First-principles data

Compound	Symmetry	Method	Enthalpy of mixing ΔH_mix from the C2/m end members Y2SSe2 and Y2TeSe2 [meV atom⁻¹]
SSe4TeY4	Cm, monoclinic	HSE06 hybrid DFT	-1.410